According to rev-vdW-DF2, WMo3O12 (Pm) (+1.2% uniaxial strain along [100]) has a hole mass (harmonic mean over directions) of 1.786 m_e, an energy relative to the unstrained cell of 0.867 meV/atom and a uniaxial stress, positive in tension of 1.907 GPa.